Ba2HgSn (Fm-3m); r²SCAN+rVV10; shear elastic modulus: 20 GPa; tensile modulus: 49 GPa
ordered Fe2AlGe0.5Si0.5 (P4/mmm); r2SCAN; B0: 228 GPa
Nd2PdPb (Amm2); r2SCAN; theoretical density: 9.08 g/cm³; total DOS at the Fermi energy: 0.613 per eV per atom
Cu3HgS8 (R-3), (3-1-21)-oriented surface; r²SCAN+rVV10; specific surface energy: 0.56 J m-2
CuP2 (P21/c); r²SCAN+rVV10; magnetic moment per atom: 0.00 μ_B/atom
YFeCo4 (F-43m); revTPSS; formation energy per atom: 0.00 eV/atom
Mn3WO6 (Ia-3); r²SCAN+U; spin-spiral stabilization energy relative to the most stable collinear configuration: 0.0 meV per magnetic atom; twist rate of the spin spiral: 0 ° per nm; angle away from parallel or antiparallel alignment for the spiral's nearest rotating spins: 0.00 degrees
Bi2V2O7 (Cc); r²SCAN+U; B0: 98 GPa
Ga2SiO5 (Pnma); r²SCAN+rVV10; magnetic moment per atom: 0.00 μ_B/atom
Mn2Ni (Pnma), (010)-oriented surface; r2SCAN; vacuum work function: 4.44 eV
HfGe3 (I4/mmm); r2SCAN; formation energy per atom: -0.06 eV/atom
ZrTiO4 (P2/c); r²SCAN+U; cell volume per atom: 10.6 Å³ per atom
YCuS2 (P3m1); r2SCAN; theoretical density: 4.44 g/cm³; energy relative to the most stable decomposition products: 5 meV per atom; atomization energy per atom: 5.08 eV/atom
Cu3SnO5 (Pna21); r²SCAN+U; formation energy per atom: -1.12 eV/atom
Y3VPd12 (Im-3m), (111)-oriented surface; r2SCAN; specific surface energy: 1.51 J m-2
MgCN2 (R-3m); r²SCAN+rVV10; B0: 109 GPa